Calculated properties

| Formula | Space group | Case | Method | Remark | Result |
|---|---|---|---|---|---|
| hydroxylated (-111) face of monoclinic-phase HfO2 with singly coordinated OH at 2.3 nm⁻² and bridging OH at 2.3 nm⁻² | - | band of the symmetric Hf-O stretch of OH bonded to two Hf (mixed with the bend of OH bonded to two Hf; one mode per cell) at the reacting site after the step OH* + MeSO3H → O3SMe* + H2O, in-plane cell area of 1.3 nm² | r2SCAN+rVV10 | the product may have lower forms; less sure, as it couples to atoms that were held | weight of the assigned motion in the band 60 % |
| Re monomer on Cu(110) | - | - | transition-state theory on PBEsol with r2SCAN+rVV10's prefactor | the same calculation in r2SCAN+rVV10 missed its lab check on barriers; the adatom is metastable, as it's lower once it enters or rearranges the surface; functionals disagree on its spin; the prefactor is assumed, and may be tenfold off; only a scale, as the barrier is under 3 kT | adatom-surface atom exchange rate per path at 400 °C 2.8e+11 s⁻¹ |
| Ni2Al3 | P-3m1 | interstitial I, I takes a site of Al and pushes that atom out, under 1 bar of I2, if no compound forms | r2SCAN+rVV10 on rescaled r2SCAN geometries | not checked against measurements; the lowest interstitial has a host atom off its site, which may take a high barrier to reach; in the undisturbed crystal it would dissolve less, bind to vacancies much more strongly and perhaps move faster | log10 of the iodine solubility (atoms per host atom) at 100 °C -60.7; log10 of the iodine solubility (atoms per host atom) at 400 °C -35.6; log10 of the iodine solubility (atoms per host atom) at 800 °C -23.9 |
| SrTiO3 glass | - | reaction Sr-O + H2 → Sr-H + H-O of one molecule with one Sr-O bond, at a representative 2.36 Å Sr–O bond, with the attacked Sr coordinated by 8 O, and the leaving O by 1 Ti and 3 Sr at 102°, 110° and 118° to that bond | transition-state theory on r2SCAN+rVV10 | not checked against measurements; a learned potential made the glass; other bonds change too; may be several orders of magnitude too high; the search is unsure in glasses with a metal; reducing the cations instead may be far more favourable; includes the molecule's move from another atom, where it may react more easily; the attacked bond doesn't fully break; no tunnelling or back reaction | log₁₀ k (k in s⁻¹, from the reactant complex, 25 °C) -15.9 |
| Ir(111), with a quarter layer of O in fcc hollows (2×2) | - | surface Ir atom (bonded to 9 Ir, and to F of the adsorbate; 1.3 Å below the adsorbate-free surface's top heavy atom) beside intact adsorbed SiMe3F, coverage 0.98 per nm² | r2SCAN on r2SCAN+rVV10 geometries | - | ground-state QTAIM charge of Ir 0.09 e; Bader charge of Ir with the core hole (hole charge included) -0.07 e |
| ruthenium | P63/mmc, No. 194 | complex of an interstitial O atom and a substitutional S_Ru defect, 96-site supercell, pair distance 2.11 Å, no shared host neighbors, O coordinated to 3 Ru | DFT-r2SCAN | - | offset Δr(S) from the lattice site 0.74 Å |
| thermal ALD of ZrAl3 on Al-terminated D023-ZrAl3(110) from ZrCpCl3, then Al(N(CH3)2)3, then H2 | - | doses: 10 Pa for 2 s then 100 Pa for 10 s then 100 Pa for 10 s, with 5 s purges | a mean-field microkinetic model on rev-vdW-DF2 (worse than guessing on published processes) | this model missed its lab check; the model has no sink for the precursor's carbon, so any that stays limits growth; saturation is unsure, as dense layers rebuild the surface; no growth of ZrAl3, with solid ZrC favoured; that may be false, as this functional puts deposition too far uphill | net areal density of Al atoms added per cycle at 200 °C 0.00 atoms/nm²; net areal density of Zr atoms added per cycle at 200 °C 0.00 atoms/nm² |
| 4H-silicon carbide | P63mc, No. 186 | antisite silicon on the carbon sublattice next to a fluorine dopant on a carbon site, 4H polytype, -1 charge state, C1 symmetry | HSE06 at r2SCAN's lattice | the structure may be metastable in r2SCAN | F-Si bond distance at the defect site 1.593 Å |
| a shorted capacitor of polar (Pca21) Hf0.5Zr0.5O2 (001) between Ti-ended TiN(111) electrodes | - | 8 cation planes thick, ordered alloy, rock-salt TiN strained to fit the film, abrupt single-domain model, polarization counted from cubic fluorite, with Ta in place of the metal of the electrode's first plane at its top interface, polarized toward the top interface | r2SCAN+rVV10 | not checked against measurements | out-of-plane electric field Ez inside the film (negative if antiparallel to P) 2.1 MV/cm |
| S in place of Al at the RuAl(110) / TiN(111) (N-terminated) coincidence interface | - | one solute per 1.64 nm² of interface, lattice-matched at 13:21 surface cells with a 11.3° twist, mismatch strain of 1.7% and -1.2% taken up by TiN | DFT-PBEsol | the same calculation in r2SCAN missed its lab check; an idealized interface, with no sites tried inside the TiN | Δ(2γ_int) per solute atom in the Rice-Wang model, solute on the TiN fracture surface (negative = embrittling) 1.72 eV |
| sapphire (alumina) | - | niobium dopant on an aluminum site, charge +1, spin 1/2, about C1 symmetry, nucleus: O with 3 Al at 1.86 to 2.03 Å and 1 Nb at 2.09 Å, 2.09 Å from the atom with the most spin | DFT-HSE06 | - | isotropic hyperfine parameter a for ¹⁷O -3.52 MHz; ¹⁷O anisotropic HFCC A_aniso (A∥ = A_iso + 2A_aniso) -4.54 MHz; ¹⁷O CQ 2.77 MHz; EFG asymmetry parameter η 0.48; net spin within the atom's Voronoi cell 0.038 electrons; site-projected net spin of p character (PAW sphere) 0.012 electrons |
| an SnS-type monolayer of PbGeSSe (Ge and S above, Pb and Se below) | - | relaxed from a polar start | DFT-r2SCAN | not checked against measurements | valence band edge Ev relative to the vacuum above the top surface -5.604 eV; CBM energy referenced to the top-surface vacuum level -4.195 eV |
| a-In–Ga–Zn–O with cation ratio In:Ga:Zn = 1:3:6 | - | Ga atom (bonded to 4 O; 3.80 Å from the defect) at an O vacancy (charge +2; the missing O was bonded to 1 Ga and 2 Zn; nearest metals Zn at 1.8 Å, Ga at 2.4 Å, Zn at 2.5 Å, Zn at 2.7 Å and Ga at 2.8 Å) | HSE06 on r2SCAN geometries | such values missed their lab check; a learned potential made the glass; includes a lasting rearrangement of the glass | ⁷¹Ga quadrupolar coupling constant C_Q 16.5 MHz |
| 5-atom Mn nanocluster on bare Si-Co-Si-terminated CoSi2(111) | - | most stable structure that is 3D or stands on the surface | r2SCAN+rVV10 | the heaped form may be barely stable, or a saddle | minimum Mn-Mn interatomic distance in the cluster 2.31 Å; shortest adsorbate–Si(surface) distance 2.37 Å; net Bader charge of the cluster 1.73 e; ms of the cluster (Hirshfeld, net) 10.0 μ_B; adhesion energy of the cluster to the support, without cluster relaxation energy (positive = attractive) 11.61 eV |
| reaction AlI3* → AlI2* + I* on Al-terminated γ-TiAl(110) precovered with 17.5 F per nm² | - | in-plane cell area 1.37 nm² | optB88-vdW//rev-vdW-DF2 | the same calculation in rev-vdW-DF2 missed its lab check on clean surfaces' barriers; the layer has a lower arrangement that the search missed; the surface itself rearranges; the layer rearranges into a lower form than its reference; the search may have missed a lower arrangement of the layer; may include a further rebuilding of the surface; the path may rise further; any barrier to entering the layer is left out; only an estimate, as no saddle converged | apparent activation barrier, referenced to the gas-phase reactant -0.96 eV |
| a-In–Ga–Zn–O with cation ratio In:Ga:Zn = 1:4:1 | - | In atom (bonded to 5 O and 1 H; to 5 O without the defect; 1.90 Å from the defect) at an O vacancy holding one H (charge -1; as H on metal; the missing O was bonded to 1 In, 1 Ga and 1 Zn; nearest metals Ga at 1.5 Å, In at 1.8 Å, Zn at 2.3 Å, In at 3.4 Å and Ga at 3.6 Å) | LAK on r2SCAN geometries | such values missed their lab check, which had only other elements; a learned potential made the glass; metals trap two of the electrons, and in HSE06 such forms are almost never as stable as charge +1 | ¹¹⁵In quadrupolar coupling constant C_Q -114 MHz |